Computed values

## Nb₆AlIr in Pm3̄
PW91 results
bulk elastic modulus: 192 GPa

## Zn₆S₂Se₃Te in Pm, v(S) (q = 0) center (site 2 of 2), relative to the pure elements, supercell of 24 atoms
PET-OMat-S (machine-learned potential) results
energy of formation: 3.4 eV

## MoP₂ (molybdenum diphosphide) in C2/m, (100) facet, slab thickness = 7.4 Å
GGA-PBE results
WF: 4.6 eV

## TiTaSi4 in Amm2, neutral Ta-on-Si antisite (site 3 of 4), 30-atom cell, from the pure elements
MACE-MPA-0 (machine-learned potential) results
energy of formation: 1.8 eV

## Al2Se2ClBr in Pmm2, S substituting for Br, under -1.2% of biaxial strain in the (001) plane (on the ordered crystal's own axes), 1 in 4
PBE+D3(BJ) results
lattice constant a: 3.487 Å
b lattice parameter: 5.110 Å
length of lattice vector c: 7.491 Å
mean dopant-site bond length (CN = 2): 2.231 Å
relative change in volume per atom: -0.095 %

## WMoS4, Cl substituting for S (next to 1 Mo and 2 W) in a sheet, 1 in 24
GGA-PBEsol results
calculated maximum gap around the Fermi energy: 1.667 eV
calculated electronic gap between occupied and empty levels: 0.000 eV

## Fe (iron), (111)-oriented slab, approximately 8 Å thick
PW91 results
density of states N(E) averaged over approximately EF ± 0.2 eV: 1.175 states/eV per atom
degree of spin polarisation around EF: 13.03 %
maximum site-projected spin moment: 2.741 μB

## wolframite-type ScTaO4 in P2/c
GGA-PBEsol results
mean separation ⟨d⟩ between scandium and its 6 closest neighbors: 2.111 Å

## calcite (calcium carbonate), v(Ca) (q = 0) center, 40-site supercell
GGA-PBEsol results
calculated maximum gap around the Fermi energy: 5.016 eV
calculated electronic gap between occupied and empty levels: 0.000 eV

## 1T-chromium ditelluride, two-dimensional (2D) nanosheet, 4 monolayers
rev-vdW-DF2 results
density of states N(E) averaged over approximately EF ± 0.2 eV: 0.555 states/eV per atom
degree of spin polarisation around EF: 50.87 %
maximum site-projected spin moment: 2.692 μB

## MoGeSi(100) slab in I4mm, slab thickness = 4.9 Å
GGA-PBE results
nearest-neighbor distance averaged over all atoms: 2.504 Å
slab thickness d between the centres of the outermost atoms: 3.649 Å
shortest interatomic distance d_min: 2.364 Å

## Fe₃Co in Pmma, Ni(Co) center, dopant: Ni, 25%
GGA-PBEsol results
remark: doubtful
density of states N(E) averaged over approximately EF ± 0.4 eV: 0.861 states/eV per atom